{"compound": "CoSi₂(111) without adsorbates, its outer trilayer consisting of one Co plane between two Si planes", "system": "Co atom (bonded to 4 C and Co) of intact adsorbed Co2(CO)8, coverage 0.91 × 10¹⁴ cm⁻²", "method": "r2SCAN ΔSCF on r2SCAN+rVV10 geometries", "remark": "not checked against measurements; at best metastable, as a reacted form is lower; less sure for a transition metal in a compound", "Co 2p3/2 core-level shift in the initial-state approximation (referenced to Co bonded to 5 C and Co in gas-phase Co₂(CO)₈, with the pre-adsorption work function added) [eV]": 0.50}